Computed values

When Ba4Sb2IBr (space group R-3m) is calculated with DFT (r2SCAN), the r2SCAN-calculated ε_inf is 6.00. We ran DFT (r2SCAN) on Ba3Lu4O9 (space group R3, rhombohedral) and found that its r2SCAN-calculated ε_inf is 4.00. When CsNaCdO2 (space group Pnma) is calculated with DFT (r2SCAN), the r2SCAN-calculated ε_inf is 3.82. We ran DFT (r2SCAN) on KB5O7(OH)2·H2O (space group P21/c, monoclinic) and found that its r2SCAN-calculated ε_inf is 2.36.